First-principles data

With HSE06 hybrid DFT, we obtain for N_O+F near the a-SiO2/a-InGaZnO4 interface (model 2) (6.4 Å from interface 1 on the amorphous InGaZnO4 side) (remark: one site in one model; its depth differs with its charge; this method missed its lab check) an A_iso(14N) of the atom with the highest spin population, q = -1 of 32.4 MHz.
Calculations on an O vacancy with 2 N in place of 2 O beside it near the interface of amorphous Al2O3 on amorphous InGaZnO4 (2.4 Å into the amorphous InGaZnO4 from interface 1) with HSE06 hybrid DFT (remark: one site in one model; the defect moves or rebonds away from this site; this method missed its lab check) yield an A_iso(14N) of the atom with the highest spin population, q = +3 of 27.3 MHz.
With HSE06 hybrid DFT, we obtain for an O vacancy with added N near the interface of amorphous HfO2 on amorphous In3GaZn2O8 (2.9 Å into the amorphous In3GaZn2O8 from interface 1) (remark: one site in one model; this method missed its lab check) an A_iso(14N) of the atom with the highest spin population, q = 0 of 26.0 MHz.
With HSE06 hybrid DFT, we obtain for V_O with added N near the a-HfO2/a-InGaZn4O7 interface (0.2 Å from interface 1 on the amorphous HfO2 side) (remark: one site in one model; this method missed its lab check) an A_iso(14N) of the atom with the highest spin population, q = +2 of 31.7 MHz.